GeSe2 (Pa-3) | rev-vdW-DF2 | ΔE (vs. Fdd2 phase): 98.88 meV atom⁻¹